Relaxed structures from a DFT study of interstitial W in WSi2 (I4/mmm)

They can include metastable forms and reference structures, such as a clean host or a free molecule. Learned potentials proposed many of the starting structures, and made any amorphous part.

A periodic cell (Si200W101), relaxed in r2SCAN:
301
Lattice="0 0 15.6073 0 -16.057 0 16.057 0 0" pbc="T T T"
W 3.249 -9.641 0.041
W 6.443 -9.623 -0.001
W 9.634 -9.627 -0.001
W 12.825 -9.623 -0.001
W 16.019 -9.641 0.041
Si 1.605 -14.586 1.215
Si 4.898 -14.495 1.274
Si 8.048 -14.463 1.282
Si 11.22 -14.463 1.282
Si 14.37 -14.495 1.274
Si 4.903 -11.263 1.262
Si 14.365 -11.263 1.262
Si 8.051 -11.243 1.284
Si 11.217 -11.243 1.284
Si 4.863 -7.978 1.274
Si 8.042 -8.013 1.286
Si 11.226 -8.013 1.286
Si 14.405 -7.978 1.274
Si 1.605 -7.719 1.264
Si 1.605 -4.777 1.289
Si 4.829 -4.796 1.287
Si 8.034 -4.809 1.286
Si 11.235 -4.809 1.286
Si 14.439 -4.796 1.287
Si 1.605 -1.602 1.275
Si 4.824 -1.603 1.282
Si 8.037 -1.615 1.286
Si 11.23 -1.615 1.286
Si 14.444 -1.603 1.282
W 1.605 -12.195 1.37
Si 1.606 -9.887 1.882
Si 3.226 -16.046 2.604
Si 16.042 -16.046 2.604
Si 6.484 -12.856 2.612
Si 12.784 -12.855 2.612
Si 9.634 -12.85 2.612
Si 6.49 -9.623 2.618
Si 9.634 -9.624 2.616
Si 12.778 -9.623 2.618
Si 3.248 -6.386 2.635
Si 6.444 -6.401 2.616
Si 9.634 -6.409 2.614
Si 12.824 -6.401 2.616
Si 16.02 -6.386 2.635
Si 3.217 -3.195 2.613
Si 6.428 -3.205 2.613
Si 9.634 -3.209 2.612
Si 12.84 -3.205 2.613
Si 16.051 -3.195 2.613
Si 6.446 -0.013 2.611
Si 9.634 -0.011 2.611
Si 12.822 -0.013 2.611
Si 3.458 -12.849 2.692
Si 15.81 -12.849 2.692
Si 3.62 -9.626 2.697
Si 15.648 -9.626 2.697
W 1.605 -14.38 3.845
W 4.855 -14.461 3.907
W 8.041 -14.462 3.906
W 11.227 -14.462 3.906
W 14.412 -14.461 3.907
W 4.908 -11.247 3.948
W 8.045 -11.235 3.909
W 11.223 -11.235 3.909
W 14.36 -11.247 3.948
W 1.605 -8.008 3.866
W 4.862 -7.986 3.935
W 8.037 -8.013 3.908
W 11.231 -8.013 3.908
W 14.406 -7.986 3.935
W 1.605 -4.802 3.9
W 4.824 -4.806 3.905
W 8.033 -4.808 3.904
W 11.235 -4.808 3.904
W 14.444 -4.806 3.905
W 1.605 -1.582 3.894
W 4.821 -1.6 3.899
W 8.033 -1.611 3.903
W 11.235 -1.611 3.903
W 14.447 -1.6 3.899
W 1.605 -11.165 4.01
Si 0.002 -16.034 5.176
Si 3.209 -16.034 5.176
Si 6.468 -12.866 5.215
Si 9.634 -12.851 5.198
Si 12.8 -12.866 5.215
Si 3.223 -12.817 5.211
Si 16.045 -12.817 5.211
Si 3.221 -9.62 5.228
Si 6.466 -9.614 5.221
Si 9.634 -9.625 5.2
Si 12.802 -9.614 5.221
Si 16.047 -9.62 5.228
Si 0.002 -6.417 5.198
Si 3.209 -6.417 5.198
Si 6.45 -6.39 5.211
Si 9.634 -6.407 5.199
Si 12.818 -6.39 5.211
Si 0 -3.2 5.188
Si 3.211 -3.2 5.188
Si 6.425 -3.203 5.194
Si 9.634 -3.208 5.195
Si 12.844 -3.203 5.194
Si 6.442 -0.014 5.198
Si 9.634 -0.009 5.195
Si 12.826 -0.014 5.198
Si 4.827 -14.451 6.517
Si 8.038 -14.46 6.521
Si 11.23 -14.46 6.521
Si 14.441 -14.451 6.517
Si 1.605 -14.446 6.497
Si 1.605 -11.23 6.545
Si 4.839 -11.234 6.537
Si 8.039 -11.237 6.526
Si 11.229 -11.237 6.526
Si 14.429 -11.234 6.537
Si 1.605 -8.018 6.523
Si 4.829 -8.015 6.534
Si 8.037 -8.015 6.527
Si 11.231 -8.015 6.527
Si 14.439 -8.015 6.534
Si 1.605 -4.808 6.514
Si 4.815 -4.81 6.518
Si 8.032 -4.806 6.521
Si 11.236 -4.806 6.521
Si 14.453 -4.81 6.518
Si 1.605 -1.597 6.505
Si 4.814 -1.599 6.51
Si 8.031 -1.61 6.517
Si 11.237 -1.61 6.517
Si 14.454 -1.599 6.51
W 0 -16.05 7.789
W 3.211 -16.05 7.789
W 3.216 -12.844 7.803
W 6.434 -12.848 7.807
W 9.634 -12.847 7.805
W 12.834 -12.848 7.807
W 16.052 -12.844 7.803
W 3.22 -9.622 7.817
W 6.432 -9.625 7.813
W 9.634 -9.626 7.808
W 12.836 -9.625 7.813
W 16.048 -9.622 7.817
W 0.001 -6.418 7.806
W 3.21 -6.418 7.806
W 6.426 -6.414 7.811
W 9.634 -6.414 7.808
W 12.842 -6.414 7.811
W 0.002 -3.207 7.798
W 3.209 -3.207 7.798
W 6.421 -3.21 7.801
W 9.634 -3.211 7.804
W 12.847 -3.21 7.801
W 6.427 -0.005 7.799
W 9.634 -0.007 7.802
W 12.841 -0.005 7.799
Si 1.605 -14.45 9.086
Si 4.824 -14.454 9.085
Si 8.033 -14.457 9.091
Si 11.235 -14.457 9.091
Si 14.444 -14.454 9.085
Si 1.605 -11.24 9.107
Si 4.824 -11.239 9.097
Si 8.034 -11.238 9.096
Si 11.234 -11.238 9.096
Si 14.444 -11.239 9.097
Si 1.605 -8.028 9.103
Si 4.819 -8.025 9.103
Si 8.031 -8.02 9.098
Si 11.237 -8.02 9.098
Si 14.449 -8.025 9.103
Si 1.605 -4.814 9.092
Si 4.815 -4.814 9.093
Si 8.027 -4.813 9.095
Si 11.241 -4.813 9.095
Si 14.453 -4.814 9.093
Si 1.605 -1.601 9.083
Si 4.816 -1.604 9.085
Si 8.029 -1.61 9.089
Si 11.239 -1.61 9.089
Si 14.452 -1.604 9.085
Si 3.22 -12.852 10.415
Si 16.049 -12.852 10.415
Si 6.432 -12.848 10.41
Si 9.634 -12.847 10.411
Si 12.836 -12.848 10.41
Si 0 -9.641 10.427
Si 3.211 -9.641 10.427
Si 6.427 -9.632 10.416
Si 9.634 -9.629 10.415
Si 12.841 -9.632 10.416
Si 0.001 -6.424 10.42
Si 3.21 -6.424 10.42
Si 6.422 -6.42 10.418
Si 9.634 -6.418 10.415
Si 12.846 -6.42 10.418
Si 0 -3.21 10.409
Si 3.211 -3.21 10.409
Si 6.422 -3.213 10.409
Si 9.634 -3.216 10.409
Si 12.846 -3.213 10.409
Si -0.001 0 10.403
Si 3.212 0 10.403
Si 6.429 -0.008 10.401
Si 9.634 -0.008 10.406
Si 12.839 -0.008 10.401
W 1.605 -14.46 11.685
W 4.842 -14.473 11.674
W 8.037 -14.461 11.693
W 11.231 -14.461 11.693
W 14.426 -14.473 11.674
W 1.605 -11.259 11.74
W 4.834 -11.233 11.692
W 8.035 -11.237 11.699
W 11.233 -11.237 11.699
W 14.434 -11.233 11.692
W 1.605 -8.039 11.726
W 4.816 -8.028 11.713
W 8.031 -8.022 11.703
W 11.237 -8.022 11.703
W 14.452 -8.028 11.713
W 1.605 -4.818 11.705
W 4.816 -4.816 11.702
W 8.028 -4.817 11.702
W 11.24 -4.817 11.702
W 14.452 -4.816 11.702
W 1.605 -1.608 11.696
W 4.819 -1.613 11.694
W 8.034 -1.615 11.693
W 11.235 -1.615 11.693
W 14.448 -1.613 11.694
Si 3.25 -12.872 12.981
Si 6.443 -12.852 12.975
Si 12.825 -12.852 12.975
Si 16.018 -12.871 12.981
Si 9.634 -12.849 12.985
Si 3.219 -9.657 13.007
Si 16.049 -9.657 13.007
Si 6.436 -9.631 12.988
Si 9.634 -9.63 12.989
Si 12.832 -9.631 12.988
Si 3.215 -6.421 12.991
Si 6.424 -6.421 12.99
Si 9.634 -6.418 12.99
Si 12.844 -6.421 12.99
Si 16.053 -6.421 12.991
Si -0.001 -3.208 12.986
Si 3.212 -3.208 12.986
Si 6.428 -3.212 12.983
Si 9.634 -3.216 12.985
Si 12.84 -3.212 12.983
Si 3.215 -0.004 12.975
Si 6.444 -0.02 12.973
Si 9.634 -0.011 12.981
Si 12.824 -0.02 12.973
Si 16.053 -0.004 12.975
Si 4.891 -14.514 14.254
Si 8.043 -14.465 14.302
Si 11.225 -14.465 14.302
Si 14.377 -14.514 14.254
Si 1.605 -14.424 14.291
Si 4.86 -11.238 14.286
Si 8.041 -11.24 14.309
Si 11.227 -11.24 14.309
Si 14.408 -11.238 14.286
Si 1.605 -8.038 14.32
Si 4.829 -8.029 14.315
Si 8.035 -8.021 14.312
Si 11.233 -8.021 14.312
Si 14.439 -8.029 14.315
Si 1.605 -4.801 14.308
Si 4.834 -4.799 14.305
Si 8.032 -4.812 14.31
Si 11.236 -4.812 14.309
Si 14.434 -4.799 14.305
Si 1.605 -1.599 14.308
Si 4.834 -1.617 14.302
Si 8.038 -1.617 14.305
Si 11.23 -1.617 14.305
Si 14.434 -1.617 14.302
Si 1.605 -11.313 14.39
W 3.474 -12.935 15.491
W 15.794 -12.935 15.49
W 6.488 -12.855 15.604
W 9.634 -12.851 15.598
W 12.78 -12.855 15.604
W 3.232 -6.403 15.6
W 6.431 -6.411 15.603
W 9.634 -6.415 15.605
W 12.837 -6.411 15.603
W 16.036 -6.403 15.6
W 3.216 -3.209 15.602
W 6.429 -3.211 15.602
W 9.634 -3.214 15.602
W 12.839 -3.211 15.602
W 16.052 -3.209 15.602
W 3.231 -0.013 15.589
W 6.448 -0.024 15.594
W 9.634 -0.011 15.6
W 12.82 -0.024 15.594
W 16.037 -0.013 15.589

A periodic cell (Si200W101), relaxed in r2SCAN:
301
Lattice="0 0 15.6073 0 -16.057 0 16.057 0 0" pbc="T T T"
W 6.434 -12.824 0.007
W 9.628 -12.84 0.005
W 12.824 -12.825 0.018
W 3.214 -9.613 0.001
W 6.426 -9.625 0.004
W 9.626 -9.627 0.005
W 12.813 -9.608 0.013
W 16.038 -9.568 0.004
W 3.21 -6.422 0.002
W 6.421 -6.422 0.003
W 9.623 -6.422 0.005
W 12.825 -6.422 0.007
W 16.042 -6.422 0.009
W 16.038 -3.276 0.004
W 3.214 -3.231 0.001
W 6.426 -3.219 0.004
W 9.626 -3.217 0.005
W 12.813 -3.236 0.013
W 6.434 -0.02 0.007
W 9.628 -0.004 0.005
W 12.824 -0.019 0.018
W 15.959 -12.581 0.116
W 15.959 -0.263 0.116
Si 1.523 -14.45 1.217
Si 4.798 -14.45 1.287
Si 8.036 -14.45 1.299
Si 11.237 -14.45 1.299
Si 14.47 -14.45 1.315
Si 1.599 -11.196 1.321
Si 4.808 -11.226 1.292
Si 8.038 -11.222 1.302
Si 11.22 -11.222 1.306
Si 1.597 -8.015 1.298
Si 4.816 -8.021 1.296
Si 8.024 -8.024 1.298
Si 11.22 -8.018 1.303
Si 14.429 -8.013 1.306
Si 1.597 -4.829 1.298
Si 4.816 -4.823 1.296
Si 8.024 -4.82 1.298
Si 11.22 -4.826 1.303
Si 14.429 -4.831 1.306
Si 1.599 -1.648 1.321
Si 4.808 -1.617 1.292
Si 8.038 -1.622 1.302
Si 11.22 -1.621 1.306
Si 14.38 -11.165 1.353
Si 14.38 -1.679 1.353
Si 3.179 -12.837 2.6
Si 6.416 -12.841 2.616
Si 9.629 -12.844 2.621
Si 12.833 -12.841 2.632
Si 16.022 -12.806 2.626
Si 3.206 -9.62 2.619
Si 6.416 -9.632 2.617
Si 9.625 -9.628 2.624
Si 12.817 -9.612 2.634
Si 16.041 -9.613 2.632
Si 3.207 -6.422 2.618
Si 6.419 -6.422 2.617
Si 9.621 -6.422 2.622
Si 12.826 -6.422 2.626
Si 16.045 -6.422 2.622
Si 3.206 -3.224 2.619
Si 6.416 -3.212 2.617
Si 9.625 -3.216 2.624
Si 12.817 -3.232 2.634
Si 16.041 -3.231 2.632
Si 3.179 -0.007 2.6
Si 6.416 -0.002 2.616
Si 9.629 0.001 2.621
Si 12.833 -0.003 2.632
Si 16.022 -0.038 2.626
W 1.578 -14.45 3.867
W 4.797 -14.45 3.881
W 8.018 -14.45 3.902
W 11.229 -14.45 3.911
W 14.434 -14.45 3.922
W 1.604 -11.222 3.915
W 4.808 -11.24 3.894
W 8.02 -11.24 3.905
W 11.224 -11.236 3.913
W 14.421 -11.214 3.933
W 1.6 -8.021 3.908
W 4.814 -8.025 3.904
W 8.02 -8.028 3.905
W 11.221 -8.023 3.914
W 14.433 -8.019 3.914
W 1.6 -4.823 3.908
W 4.814 -4.819 3.904
W 8.02 -4.816 3.905
W 11.221 -4.821 3.914
W 14.433 -4.825 3.914
W 1.604 -1.622 3.915
W 4.808 -1.603 3.894
W 8.02 -1.604 3.905
W 11.224 -1.607 3.913
W 14.421 -1.63 3.933
Si 6.413 -16.055 5.188
Si 3.196 -12.845 5.18
Si 6.413 -12.846 5.188
Si 9.627 -12.845 5.198
Si 12.837 -12.844 5.204
Si 16.042 -12.836 5.192
Si 3.205 -9.629 5.191
Si 6.416 -9.634 5.189
Si 9.624 -9.634 5.198
Si 12.829 -9.627 5.206
Si 16.045 -9.624 5.197
Si 3.208 -6.422 5.192
Si 6.418 -6.422 5.192
Si 9.621 -6.422 5.198
Si 12.829 -6.422 5.201
Si 16.047 -6.422 5.197
Si 3.205 -3.215 5.191
Si 6.416 -3.21 5.189
Si 9.624 -3.21 5.198
Si 12.829 -3.217 5.206
Si 16.045 -3.22 5.197
Si 3.196 0.001 5.18
Si 9.627 0.001 5.198
Si 12.837 0 5.204
Si 16.042 -0.007 5.192
Si 1.597 -14.45 6.5
Si 4.809 -14.45 6.505
Si 8.023 -14.45 6.515
Si 11.236 -14.45 6.525
Si 14.443 -14.45 6.521
Si 1.598 -11.232 6.51
Si 4.812 -11.237 6.504
Si 8.023 -11.241 6.515
Si 11.232 -11.24 6.522
Si 14.44 -11.232 6.522
Si 1.599 -8.022 6.512
Si 4.816 -8.025 6.509
Si 8.024 -8.029 6.512
Si 11.227 -8.027 6.518
Si 14.437 -8.023 6.516
Si 1.599 -4.822 6.512
Si 4.816 -4.819 6.509
Si 8.024 -4.815 6.512
Si 11.227 -4.817 6.518
Si 14.437 -4.821 6.516
Si 1.598 -1.612 6.51
Si 4.812 -1.607 6.504
Si 8.023 -1.603 6.515
Si 11.232 -1.604 6.522
Si 14.44 -1.612 6.522
W 6.418 -16.055 7.801
W 9.63 -16.054 7.809
W 3.215 -12.836 7.79
W 6.418 -12.846 7.801
W 9.63 -12.847 7.809
W 12.843 -12.845 7.818
W 16.05 -12.84 7.805
W 3.212 -9.624 7.795
W 6.423 -9.63 7.796
W 9.627 -9.635 7.806
W 12.832 -9.629 7.808
W 16.045 -9.622 7.801
W 3.211 -6.422 7.799
W 6.423 -6.422 7.799
W 9.625 -6.422 7.804
W 12.83 -6.422 7.805
W 16.047 -6.422 7.803
W 3.212 -3.22 7.795
W 6.423 -3.213 7.796
W 9.627 -3.209 7.806
W 12.832 -3.215 7.808
W 16.045 -3.222 7.801
W 3.215 -0.008 7.79
W 12.843 0.001 7.818
W 16.049 -0.004 7.805
Si 1.606 -14.45 9.062
Si 4.818 -14.45 9.085
Si 8.029 -14.45 9.093
Si 11.24 -14.45 9.102
Si 14.448 -14.45 9.111
Si 1.603 -11.217 9.071
Si 4.822 -11.227 9.074
Si 8.027 -11.241 9.09
Si 11.238 -11.242 9.097
Si 14.442 -11.229 9.091
Si 1.6 -8.017 9.082
Si 4.821 -8.019 9.081
Si 8.03 -8.024 9.086
Si 11.227 -8.025 9.091
Si 14.434 -8.018 9.086
Si 1.6 -4.827 9.082
Si 4.821 -4.825 9.081
Si 8.03 -4.82 9.086
Si 11.226 -4.819 9.091
Si 14.434 -4.826 9.086
Si 1.603 -1.627 9.071
Si 4.822 -1.617 9.074
Si 8.027 -1.603 9.089
Si 11.238 -1.602 9.097
Si 14.442 -1.615 9.091
Si 6.42 -16.054 10.41
Si 12.86 -16.054 10.431
Si 0.02 -12.833 10.396
Si 3.217 -12.835 10.379
Si 6.42 -12.847 10.41
Si 9.637 -12.845 10.42
Si 12.86 -12.847 10.431
Si 3.222 -9.59 10.386
Si 6.447 -9.606 10.397
Si 9.634 -9.632 10.413
Si 12.822 -9.614 10.409
Si 16.028 -9.588 10.393
Si 3.212 -6.422 10.408
Si 6.429 -6.422 10.408
Si 9.629 -6.422 10.412
Si 12.828 -6.422 10.412
Si 16.042 -6.422 10.409
Si 3.222 -3.254 10.386
Si 16.028 -3.256 10.393
Si 6.447 -3.238 10.397
Si 9.634 -3.212 10.413
Si 12.822 -3.23 10.409
Si 0.02 -0.011 10.396
Si 3.217 -0.009 10.379
Si 9.637 0.001 10.42
W 1.672 -14.45 11.598
W 4.828 -14.451 11.741
W 8.035 -14.45 11.707
W 11.255 -14.45 11.713
W 4.85 -11.194 11.673
W 8.031 -11.232 11.702
W 11.237 -11.235 11.709
W 14.432 -11.2 11.7
W 1.59 -11.148 11.659
W 1.601 -8.011 11.698
W 4.824 -8.019 11.699
W 8.029 -8.023 11.703
W 11.226 -8.023 11.705
W 14.431 -8.015 11.702
W 1.601 -4.833 11.698
W 4.823 -4.825 11.699
W 8.029 -4.821 11.703
W 11.226 -4.821 11.705
W 14.431 -4.829 11.702
W 1.59 -1.696 11.659
W 4.851 -1.65 11.673
W 8.031 -1.612 11.702
W 11.237 -1.609 11.709
W 14.432 -1.643 11.7
W 14.513 -14.45 11.762
Si 16.044 -12.598 12.917
Si 3.211 -12.437 12.91
Si 3.211 -0.407 12.91
Si 16.044 -0.246 12.916
Si 6.45 -12.808 12.972
Si 9.641 -12.839 12.994
Si 12.848 -12.83 13.004
Si 3.214 -9.566 12.989
Si 6.436 -9.612 12.991
Si 9.632 -9.628 12.994
Si 12.823 -9.61 12.996
Si 16.038 -9.572 12.995
Si 3.212 -6.422 12.991
Si 6.428 -6.422 12.993
Si 9.627 -6.422 12.995
Si 12.825 -6.422 12.996
Si 16.044 -6.422 12.995
Si 3.214 -3.278 12.989
Si 16.038 -3.272 12.995
Si 6.436 -3.232 12.991
Si 9.632 -3.216 12.994
Si 12.823 -3.234 12.996
Si 6.45 -0.036 12.972
Si 9.641 -0.004 12.994
Si 12.848 -0.014 13.003
Si 2.949 -14.45 13.726
W 0.641 -14.451 14.238
Si 5.118 -14.45 14.344
Si 8.06 -14.45 14.318
Si 11.235 -14.45 14.332
Si 1.574 -11.153 14.345
Si 4.859 -11.193 14.333
Si 8.041 -11.227 14.32
Si 11.233 -11.231 14.325
Si 14.398 -11.158 14.333
Si 1.594 -8.005 14.323
Si 4.824 -8.014 14.321
Si 8.028 -8.023 14.321
Si 11.222 -8.018 14.321
Si 14.43 -8.007 14.325
Si 1.594 -4.839 14.323
Si 4.824 -4.83 14.321
Si 8.028 -4.821 14.321
Si 11.222 -4.825 14.321
Si 14.43 -4.836 14.325
Si 1.574 -1.691 14.345
Si 4.859 -1.651 14.333
Si 14.398 -1.686 14.333
Si 8.041 -1.617 14.32
Si 11.233 -1.613 14.325
Si 14.308 -14.45 14.392
W 3.196 -12.806 15.566
W 3.196 -0.037 15.566

A periodic cell (Si200W101), relaxed in r2SCAN:
301
Lattice="0 0 15.6073 0 -16.057 0 16.057 0 0" pbc="T T T"
W 9.655 -16.055 -0.001
W 0.079 -16.04 -0.001
W 3.195 -12.924 -0.001
W 6.406 -12.856 -0.001
W 6.408 -9.646 0
W 3.21 -6.444 -0.001
W 6.422 -6.435 -0.001
W 0.011 -3.194 -0.001
W 9.646 -3.21 -0.001
W 12.857 -3.196 0
Si 14.294 -11.081 1.12
Si 2.208 -15.051 1.169
Si 4.885 -14.481 1.277
Si 8.039 -14.459 1.287
Si 11.236 -14.444 1.283
Si 14.428 -14.41 1.257
Si 4.798 -11.26 1.289
Si 1.564 -11.216 1.258
Si 8.014 -11.241 1.286
Si 11.201 -11.217 1.284
Si 1.598 -8.024 1.283
Si 4.808 -8.044 1.288
Si 8.014 -8.031 1.287
Si 11.206 -7.994 1.287
Si 14.429 -7.989 1.284
Si 1.613 -4.827 1.287
Si 4.828 -4.843 1.287
Si 8.041 -4.83 1.289
Si 11.242 -4.803 1.287
Si 14.452 -4.802 1.286
Si 1.636 -1.673 1.277
Si 4.892 -1.681 1.279
Si 8.055 -1.617 1.287
Si 11.256 -1.596 1.288
Si 14.471 -1.586 1.289
W 0.803 -13.648 1.951
Si 12.864 -16.036 2.612
Si 3.235 -12.886 2.644
Si 6.426 -12.852 2.618
Si 9.623 -12.837 2.614
Si 12.778 -12.815 2.624
Si 3.191 -9.653 2.613
Si 6.407 -9.643 2.613
Si 9.608 -9.622 2.614
Si 12.77 -9.558 2.623
Si 16.026 -9.567 2.624
Si 3.21 -6.437 2.616
Si 6.42 -6.436 2.614
Si 9.621 -6.409 2.612
Si 12.834 -6.396 2.614
Si 16.049 -6.412 2.614
Si 0.007 -3.215 2.618
Si 3.233 -3.25 2.617
Si 6.457 -3.245 2.614
Si 9.648 -3.208 2.614
Si 12.855 -3.195 2.613
Si 0.041 -0.023 2.644
Si 6.462 -0.022 2.617
Si 9.648 0.001 2.615
Si 15.452 -12.245 2.73
Si 3.369 -0.157 2.78
W 4.846 -14.479 3.911
W 8.04 -14.455 3.904
W 11.257 -14.44 3.902
W 14.468 -14.372 3.902
W 1.526 -11.256 3.902
W 4.787 -11.261 3.903
W 8.007 -11.241 3.902
W 11.201 -11.217 3.905
W 1.595 -8.045 3.902
W 4.805 -8.043 3.901
W 8.016 -8.029 3.902
W 11.206 -7.994 3.908
W 14.428 -7.989 3.905
W 1.61 -4.828 3.904
W 4.827 -4.836 3.904
W 8.035 -4.823 3.904
W 11.241 -4.804 3.902
W 14.453 -4.795 3.902
W 4.877 -1.665 3.928
W 1.633 -1.634 3.911
W 8.048 -1.615 3.904
W 11.255 -1.593 3.901
W 14.473 -1.575 3.903
W 1.753 -14.598 4.068
W 14.251 -11.039 4.077
Si 12.862 -16.038 5.189
Si 0.022 -12.868 5.213
Si 3.219 -12.868 5.231
Si 6.427 -12.852 5.196
Si 9.627 -12.839 5.193
Si 12.809 -12.819 5.232
Si 3.193 -9.651 5.189
Si 6.41 -9.639 5.19
Si 9.61 -9.62 5.198
Si 16.031 -9.598 5.232
Si 3.212 -6.432 5.192
Si 6.42 -6.434 5.192
Si 9.621 -6.409 5.196
Si 12.832 -6.398 5.198
Si 16.051 -6.415 5.193
Si 0.007 -3.215 5.196
Si 3.231 -3.243 5.206
Si 6.456 -3.244 5.207
Si 9.646 -3.208 5.192
Si 12.85 -3.198 5.19
Si 0.023 -0.007 5.231
Si 6.455 -0.019 5.206
Si 9.644 -0.001 5.192
Si 12.731 -9.519 5.259
Si 3.291 -0.079 5.283
Si 4.837 -14.457 6.536
Si 8.036 -14.452 6.518
Si 11.235 -14.448 6.521
Si 14.443 -14.436 6.522
Si 1.591 -11.232 6.522
Si 4.814 -11.243 6.521
Si 8.02 -11.238 6.518
Si 11.218 -11.228 6.531
Si 1.602 -8.024 6.521
Si 4.809 -8.038 6.514
Si 8.016 -8.027 6.517
Si 11.201 -7.99 6.536
Si 14.44 -8.007 6.531
Si 1.607 -4.824 6.518
Si 4.824 -4.832 6.52
Si 8.035 -4.823 6.519
Si 11.239 -4.804 6.517
Si 14.45 -4.809 6.518
Si 1.612 -1.626 6.536
Si 4.854 -1.642 6.538
Si 8.044 -1.613 6.52
Si 11.249 -1.598 6.514
Si 14.455 -1.602 6.521
Si 1.622 -14.467 6.57
Si 14.426 -11.214 6.573
W 12.849 -16.05 7.802
W 3.218 -12.841 7.819
W 6.425 -12.847 7.805
W 9.628 -12.842 7.805
W 12.829 -12.84 7.818
W 16.05 -12.839 7.804
W 3.205 -9.637 7.802
W 6.415 -9.638 7.804
W 9.618 -9.625 7.808
W 12.815 -9.604 7.823
W 16.052 -9.617 7.818
W 3.211 -6.429 7.803
W 6.421 -6.43 7.804
W 9.625 -6.413 7.808
W 12.836 -6.406 7.808
W 16.054 -6.416 7.805
W 0.002 -3.213 7.805
W 3.221 -3.227 7.807
W 6.439 -3.228 7.81
W 9.642 -3.209 7.804
W 12.85 -3.203 7.804
W 3.238 -0.026 7.824
W 6.439 -0.01 7.807
W 9.641 0.001 7.803
W 16.053 -0.007 7.819
Si 1.612 -14.458 9.104
Si 4.828 -14.456 9.095
Si 8.033 -14.453 9.094
Si 11.236 -14.45 9.095
Si 14.448 -14.448 9.095
Si 1.603 -11.237 9.095
Si 4.816 -11.241 9.096
Si 8.024 -11.237 9.095
Si 11.224 -11.23 9.098
Si 14.437 -11.225 9.099
Si 1.604 -8.024 9.095
Si 4.814 -8.034 9.092
Si 8.02 -8.028 9.095
Si 11.224 -8.012 9.1
Si 14.442 -8.012 9.098
Si 1.608 -4.822 9.094
Si 4.823 -4.829 9.093
Si 8.033 -4.821 9.095
Si 11.239 -4.809 9.095
Si 14.449 -4.812 9.095
Si 1.611 -1.616 9.095
Si 4.834 -1.623 9.097
Si 8.041 -1.611 9.093
Si 11.245 -1.603 9.092
Si 14.453 -1.604 9.096
Si 12.847 -16.055 10.412
Si 3.214 -12.848 10.414
Si 6.426 -12.847 10.413
Si 9.629 -12.843 10.415
Si 12.835 -12.84 10.413
Si 16.05 -12.838 10.405
Si 3.209 -9.635 10.412
Si 6.417 -9.636 10.417
Si 9.621 -9.628 10.415
Si 12.828 -9.616 10.411
Si 16.052 -9.623 10.413
Si 3.214 -6.427 10.414
Si 6.423 -6.431 10.414
Si 9.63 -6.418 10.414
Si 12.839 -6.41 10.415
Si 16.054 -6.417 10.415
Si 0.001 -3.215 10.413
Si 3.221 -3.227 10.411
Si 6.438 -3.227 10.408
Si 9.642 -3.211 10.414
Si 12.848 -3.205 10.417
Si 0.003 -0.003 10.414
Si 3.226 -0.014 10.41
Si 6.438 -0.009 10.411
Si 9.639 -0.002 10.414
W 1.612 -14.457 11.704
W 4.834 -14.456 11.691
W 8.034 -14.454 11.704
W 14.444 -14.455 11.689
W 11.238 -14.449 11.704
W 1.61 -11.232 11.689
W 4.813 -11.246 11.706
W 8.021 -11.24 11.705
W 11.224 -11.229 11.701
W 14.425 -11.213 11.684
W 1.603 -8.026 11.704
W 4.813 -8.036 11.705
W 8.021 -8.03 11.705
W 11.223 -8.011 11.698
W 14.441 -8.012 11.701
W 1.608 -4.823 11.704
W 4.826 -4.833 11.701
W 8.037 -4.826 11.7
W 11.241 -4.809 11.705
W 14.452 -4.809 11.705
W 1.611 -1.622 11.691
W 4.847 -1.635 11.685
W 8.045 -1.614 11.701
W 11.248 -1.601 11.705
W 14.457 -1.602 11.706
Si 16.041 -12.829 12.939
Si 3.237 -0.025 12.935
Si 12.848 -16.053 12.988
Si 3.219 -12.86 12.986
Si 6.427 -12.848 12.987
Si 9.627 -12.844 12.991
Si 12.825 -12.839 12.972
Si 3.208 -9.637 12.988
Si 6.413 -9.641 12.994
Si 9.618 -9.626 12.989
Si 12.808 -9.597 12.971
Si 16.051 -9.613 12.972
Si -0.002 -6.415 12.991
Si 3.213 -6.431 12.991
Si 6.424 -6.435 12.991
Si 9.628 -6.416 12.989
Si 12.838 -6.407 12.989
Si 0.003 -3.215 12.987
Si 3.223 -3.232 12.977
Si 6.461 -3.249 12.973
Si 9.646 -3.212 12.991
Si 12.853 -3.201 12.994
Si 0.015 -0.007 12.986
Si 6.444 -0.011 12.977
Si 9.642 -0.001 12.991
Si 14.371 -11.16 14.225
Si 4.931 -1.72 14.25
Si 4.854 -14.477 14.277
Si 8.036 -14.457 14.315
Si 1.583 -14.428 14.296
Si 11.236 -14.444 14.312
Si 14.444 -14.428 14.277
Si 4.8 -11.258 14.32
Si 1.582 -11.232 14.278
Si 8.018 -11.239 14.316
Si 11.208 -11.22 14.303
Si 1.599 -8.024 14.312
Si 4.812 -8.041 14.318
Si 8.017 -8.031 14.316
Si 11.207 -7.995 14.301
Si 14.431 -7.996 14.302
Si 1.612 -4.824 14.315
Si 4.831 -4.841 14.31
Si 8.041 -4.83 14.313
Si 11.243 -4.805 14.316
Si 14.45 -4.807 14.316
Si 1.632 -1.642 14.277
Si 8.053 -1.619 14.31
Si 11.252 -1.6 14.318
Si 14.47 -1.589 14.32
W 15.909 -12.697 15.441
W 3.412 -0.2 15.431
W 12.876 -16.035 15.606
W 9.623 -12.841 15.605
W 12.817 -12.817 15.598
W 3.189 -9.664 15.606
W 9.615 -9.624 15.604
W 12.785 -9.573 15.58
W 16.029 -9.605 15.597
W 9.627 -6.416 15.605
W 12.836 -6.403 15.604
W 16.052 -6.411 15.605
W 3.234 -3.249 15.603
W 6.456 -3.245 15.601
W 6.461 -0.022 15.603
